Computed values

r²SCAN gives the MnFe3Ga (100) surface (#11) a specific surface energy of 1.9 J m⁻².
r²SCAN gives the Na3AlNb2O6 (0001) surface (#166) (remark: may be polar) a specific surface energy of 2.0 J m⁻².
r2SCAN+rVV10 gives the Tl5SrTiVS8 (10-1) surface (#4) (remark: perhaps lowered by a distortion) a specific surface energy of 0.3 J m⁻².
r2SCAN+rVV10 gives the NaLiTe (112) surface (#129) a specific surface energy of 0.4 J m⁻².
r²SCAN predicts that the Dy2RhAg (331) surface (#225) has a specific surface energy of 1.2 J m⁻².
r²SCAN predicts that the (021) surface of NbGe2 (Cmcm) has a specific surface energy of 0.8 J m⁻².
r²SCAN gives the AlCr2Nb3O12 (010) surface (#13) a specific surface energy of 1.3 J m⁻².
r²SCAN predicts that the GaGeCN (11-26) surface (#160) (remark: may be polar) has a specific surface energy of 2.5 J m⁻².